Calculated properties

Calculations on RbCu₂I₂Br (space group Imm2) with r2SCAN+rVV10, at 0 K, by one route yield a spontaneous polarisation of 26.0 μC/cm².